Simulation summary

Formula & Method & Result \\
\hline
indium impurity occupying silicon site 4 in plane 4, surrounded by 4 Si, at an amorphous Ti$_{0.33}$Si$_{0.67}$ contact on silicon (sample 2) & HSE06 + spin-orbit coupling & segregation energy with respect to a bulk site -0.7 eV; change in n-type Schottky barrier height 0.541 eV \\
boron impurity occupying silicon site 1 in plane 4, surrounded by 4 Si, at an amorphous Ti$_{0.50}$Si$_{0.50}$ contact on silicon (sample 1) & r²SCAN (our DFT code, unrelaxed) & segregation energy with respect to a bulk site -0.7 eV; change in n-type Schottky barrier height 0.640 eV \\
As_Si defect coordinated to 3 Ge and 1 Si at site 1 in plane 3 of Si$_{0.5}$Ge$_{0.5}$/a-Ti$_{0.50}$(Si,Ge)0.50 junction sample 7 & r²SCAN (VASP, relaxed, k points: 4) & segregation energy with respect to a bulk site -0.58 eV; change in n-type Schottky barrier height -0.820 eV; change in volume relative to the undoped structure 2.32 Å³ \\
In for Si in plane 1 (site 1, with 3 Ti, 2 Ge and 1 Si as neighbours) at a contact of amorphous Ti0.62(Si,Ge)0.38 on Si0.5Ge0.5, sample 3 & r²SCAN (our DFT code, on VASP's structure, k points: 4, spin orbit: False) & segregation energy with respect to a bulk site -1.00 eV; change in n-type Schottky barrier height -0.05 eV \\
substitutional Ga on Si site 1 (4 Ti and 3 Si neighbors) in the film of the amorphous Ti$_{0.50}$Si$_{0.50}$/Si contact (sample 3) & r²SCAN (VASP, relaxed, cutoff ev: 500, datasets: semicore) & segregation energy with respect to a bulk site -0.82 eV; change in n-type Schottky barrier height 0.019 eV; change in volume relative to the undoped structure 1.17 Å³ \\
arsenic impurity occupying silicon site 1 in plane 4, surrounded by 4 Si, at an amorphous Ti$_{0.33}$Si$_{0.67}$ contact on silicon (sample 3) & r²SCAN (VASP, unrelaxed, k points: 8) & segregation energy with respect to a bulk site -0.36 eV; change in n-type Schottky barrier height -0.848 eV \\